Simulation summary

Ge
functional: GFN1-xTB (tight binding)
modulus of rigidity (Hill average): 33.27 GPa
modulus of elasticity (Hill average): 86.05 GPa
elastic constant C11: 104.4 GPa
elastic constant C12: 51.94 GPa
elastic constant C44: 39.01 GPa
Hill-averaged Poisson ratio: 0.293
lab value: shear modulus 53 GPa, Young's modulus 128 GPa, C11 124 GPa (diamond, 298 K, ultrasound), C12 48 GPa (diamond), C44 67.7 GPa (diamond structure, 298 K), Poisson's ratio 0.278 (close to -s12/s11, cube-axis value)

hexagonal ordered Ta0.5Nb0.5C (space group No. 174)
functional: GGA-PBE
V/N: 12.2 Å³/atom

orthorhombic ordered Si0.25Ge0.75O2 (space group No. 71), +3% (001) biaxial strain
functional: HSE06@PBE
computed energy gap: 3.33 eV

trigonal N2 Si1 Zn1 (space group No. 156), +1% uniaxial deformation along [0001]
functional: GGA-PBEsol
strain energy per atom: 1.128 meV atom⁻¹
longitudinal stress in uniaxial tension (+) or compression (−): 3.598 GPa

trigonal Ga2 Ge2 Se5 (space group No. 164), at p = 2 GPa
functional: DFT-LDA
V/N: 20.0 Å³/atom

Hf3SnSe4Te4, sheet
functional: HSE06 hybrid DFT
computed energy gap: 0.00 eV

HfV5CN5 (space group P3m1), -3.6% biaxial strain in the (0001) plane
functional: GFN1-xTB (tight binding)
remark: doubtful: it relaxed to a cell whose proportions differ from the given one's by over 8%
V/N: 8.4 Å³/atom

monoclinic ordered Cd0.75Zn0.25Se (space group No. 6)
functional: PET-MAD-S 1.6 (machine-learned potential)
V/N: 27.2 Å³/atom

cubic O4 Si1 Ti1 (space group No. 216)
functional: AM05
modulus of rigidity (Hill average): 25.97 GPa
modulus of elasticity (Hill average): 72.50 GPa
Hill-averaged Poisson ratio: 0.396
polycrystalline longitudinal sound velocity: 8.958 km s⁻¹
S-wave velocity of the polycrystalline material: 3.720 km s⁻¹

monoclinic Al1 As1 In1 Sb1 (space group No. 6), under uniaxial strain of +2.25% in the [100] direction, other dimensions fixed
functional: SCAN
computed energy gap: 0.00 eV

monoclinic Co2 Ge1 Ni2 Si3 (space group No. 6), -3% (100) biaxial strain
functional: GGA-PBEsol
first-shell Si bond distance (max.): 2.670 angstrom
lattice strain perpendicular to the (100) planes: 3.188 %

monoclinic Mo1 S3 (space group No. 11)
functional: rVV10
V/N: 24.3 Å³/atom

monoclinic Au10 Cd1 Sn1 (space group No. 5), -1.5% (001) biaxial strain
functional: GGA-PBEsol
computed energy gap: 0.00 eV

trigonal Al3 As1 P2 (space group No. 156)
functional: PBEsol+D3(BJ)
computed minimum direct band gap: 2.375 eV

orthorhombic Ge3 N8 Zr3 (space group No. 44)
functional: GGA-PBE
computed energy gap: 0.82 eV

CuSn4 (space group Ccce), +1.5% biaxial strain in the (010) plane
functional: MACE-MPA-0 (machine-learned potential)
V/N: 25.0 Å³/atom